Simulation summary

Task: estimate the GGA-PBE result for zinc-blende SiGe (remark: doubtful).
Answer: ΔH_mix from the Fd-3m end members Ge and Si 31.83 meV per atom